HSE06 gives Be2Si5N8 (P21/m, #11) a calculated band gap of 5.80 eV.
HSE06 predicts that LiMgScWN4 (Pc, #7) has a calculated band gap of 3.24 eV.
r2SCAN+rVV10 predicts that HgCdAsBr (P2/m, #10) has a calculated band gap of 1.28 eV.
HSE06+D3 gives NbMoTcS6 (P1) a calculated band gap of 1.15 eV.
HSE06 gives BeB2Se4 (I-4) a calculated band gap of 2.82 eV.
r2SCAN predicts that Al2SiB2 (P3m1, #156) has a calculated band gap of 0.00 eV.
DD-r2SCANH with spin-orbit coupling predicts that In4S3 (Pnnm, #58) has a calculated band gap of 1.29 eV.
HSE06+D3 predicts that RaSnSeS2 (Pnma, #62) has a calculated band gap of 1.54 eV.
evGW0 gives ScSbSe3 (R3m, #160) a calculated band gap of 1.39 eV.
HSE06 predicts that CaTh2CuAs3Te (C2, #5) has a calculated band gap of 1.04 eV.
HSE06 predicts that SnGe2O6 (P42/mnm, #136) has a calculated band gap of 3.21 eV.
r2SCAN predicts that Sc4N3 (C2/m, #12) has a calculated band gap of 0.00 eV.
HSE06+D3 gives BeSnSb2 (I-42d, #122) a calculated band gap of 0.47 eV.
r2SCAN+rVV10 predicts that LaBi2 (P21/c, #14) has a calculated band gap of 0.00 eV.
r2SCANh predicts that Ba2LaAgTi4O12 (Amm2) has a calculated band gap of 3.01 eV.
DD-r2SCANH with spin-orbit coupling predicts that CdGa4As2Se4 (C222) has a calculated band gap of 1.67 eV.
HSE06 predicts that CuCdGe3As5 (Cc, #9) has a calculated band gap of 0.23 eV.
HSE06 predicts that MgMn4Be10As10 (C2/m, #12) has a calculated band gap of 0.81 eV.
HSE06 predicts that CaZnAsP (C2/m, #12) (remark: without spin-orbit coupling) has a calculated band gap of 0.00 eV.
r2SCAN predicts that Pr2ZnSn4 (Pnma) (remark: 4f levels left out) has a calculated band gap of 0.00 eV.
HSE06 predicts that β-Ca3Al2N4 has a calculated band gap of 3.76 eV.
r2SCAN predicts that Li2NiAl4 (Cmcm, #63) has a calculated band gap of 0.00 eV.
HSE06 predicts that BeSiN2 (P-4m2, #115) has a calculated band gap of 4.71 eV.
HSE06 predicts that CuAu3Ga2Al2Te8 (P-4) has a calculated band gap of 0.98 eV.
HSE06 predicts that CuGaGeSiAs4 (I-4, #82) has a calculated band gap of 1.07 eV.
HSE06 predicts that ordered WSe0.5S1.5 (P-6m2, #187) has a calculated band gap of 1.42 eV.
HSE06 predicts that Be3SiAs2Te2 (P-4m2, #115) has a calculated band gap of 1.23 eV.
GW (G0W0 from r2SCAN) predicts that NaPbZrVO6 (R3m, #160) (start: r²SCAN) has a calculated band gap of 3.34 eV.
HSE06 gives MgCdZnAs2 (P21/m, #11) a calculated band gap of 0.66 eV.
HSE06 gives CsGaP2 (P21/c, #14) a calculated band gap of 2.54 eV.
r2SCAN0 predicts that rutile HfO2 (P42/mnm, #136) has a calculated band gap of 6.85 eV. Experimentally, HfO2 (amorphous) has a band gap of 5.7 eV (electron energy loss spectroscopy).
HSE06 predicts that HgZnGa4O8 (F-43m) has a calculated band gap of 2.88 eV.